When the gas-phase dissociative electron attachment e⁻ + MoH2F3 → MoH2F2⁻ + F is calculated with CCSD(T)//ωB97X-D3(BJ) (remark: not checked against measurements; a ground state's spin is unsure), the thermodynamic threshold (T = 0 K) is 2.93 eV.
When Gd-doped polar orthorhombic HfO2 (Pca2₁) with Gd on 6.25% of cation sites and charge-compensating vacancies on 1.56% of O sites ((001) film with ε_xx = ε_yy = -3% in the film plane, one quasirandom Hf30Gd2O63 supercell, monodomain, index 1 for the long axis, index 3 for the polarization direction relative to fluorite) is calculated with r2SCAN+rVV10 (remark: not checked against measurements), the elastic stiffness constant C44 is 96 GPa, the elastic stiffness constant C55 is 100 GPa and the elastic stiffness constant C66 is 147 GPa.
When the (110) 180° domain wall in tetragonal KNbO3 (in-plane strain η_1 = η_2 = -3% (Voigt), polar axis along 3) is calculated with r2SCAN+rVV10 (remark: not checked against measurements), the calculated band gap (of a single domain, on the supercell's k-mesh) is 2.20 eV, the calculated band gap (with the walls, on the supercell's k-mesh) is 2.18 eV, the E_VBM − E_VBM(single domain) is 0.01 eV and the E_c − E_c(single domain) is -0.01 eV.
Experiment gives In (I4/mmm) a = 4.594, c = 4.951 Å (face-centred tetragonal, 298 K). We ran RPBE on In (I4/mmm, No. 139) (body-centred tetragonal structure) (remark: in r2SCAN the structure is unstable, or nearly so, even before it's strained) and found that its length of lattice vector a is 3.437 Å and its length of lattice vector c is 4.865 Å.